compound; theory; theoretical density [g/cm³]; decomposition energy (negative if stable) [meV/atom]; cohesive energy Ec [eV/atom]; electronic density of states at the Fermi level N(EF) [per eV per atom]
B1 lutetium monoselenide; r²SCAN; 9.57; 48; 5.19; 0.46